Calculated properties

| Compound | System | Functional | Remark | ALD window lower temperature limit, 50–400 °C scan [°C] |
|---|---|---|---|---|
| thermal Ru ALD on Ru(10-11) using (ethylbenzene)(1,3-butadiene)Ru(0) and O3 | doses: 10 Pa for 2 s then 100 Pa for 10 s, with 5 s purges, PhEt: ethylbenzene | a mean-field microkinetic model on r2SCAN+rVV10//rev-vdW-DF2 (worse than guessing on published processes) | this model missed its lab check; the precursor already loosens a ligand as it lands; the model has no sink for the precursor's carbon, so any that stays limits growth; saturation is unsure, as dense layers rebuild the surface | 225 |
| thermal ALD of Ni on Ni(111) from Ni(EtCp)2, then O3 | doses: 10 Pa for 2 s then 100 Pa for 10 s, with 5 s purges | a mean-field microkinetic model on optB88-vdW//rev-vdW-DF2 (worse than guessing on published processes) | this model missed its lab check; the growth of metal is probably false, as such processes give oxides; the model has no sink for the precursor's carbon, so any that stays limits growth; saturation is unsure, as dense layers rebuild the surface | 175 |
| Rh(hfac)(CO)2/O2/H2 thermal ALD process for Rh on Rh(100) | doses: 10 Pa for 2 s then 100 Pa for 10 s then 100 Pa for 10 s, with 5 s purges, hfac: hexafluoroacetylacetonate | a mean-field microkinetic model on RPBE//rev-vdW-DF2 (worse than guessing on published processes) | this model missed its lab check; the model has no sink for the precursor's carbon, so any that stays limits growth; saturation is unsure, as dense layers rebuild the surface | 125 |
| thermal atomic layer deposition of iridium from Ir(cod)Cp and N2H4 on the Ir(100) surface | doses: 10 Pa for 2 s then 100 Pa for 10 s, with 5 s purges, cod: 1,5-cyclooctadiene | a mean-field microkinetic model on rev-vdW-DF2 (worse than guessing on published processes) | this model missed its lab check; the model has no sink for the precursor's carbon, so any that stays limits growth; rests on which adsorbates are assumed to crowd each other; the precursor may go on decomposing, so the real window may end far lower; the film may be impure | 325 |